- BiNO4 in Aem2, sheet, 1 layer: rVV10 ionization energy 8.22 eV
- Na₂MnGeO₄ in Pc, #7, Sb_Mn center, 1 of 4 replaced: LDA net spin moment of the cell 16 μB, largest spin moment on one atom 4.723 μB
- Ca₃MgHg₄As₄ in P1, #1: r²SCAN (remark: doubtful: the gap is so narrow that the bands may be inverted) hole mass (harmonic mean over directions) 0.197 m_e
- NiCu₂ (0001) in P3̄m1, #164, 12.2 Å thick: r²SCAN density of states within about 0.2 eV of the Fermi level 0.574 states/eV per atom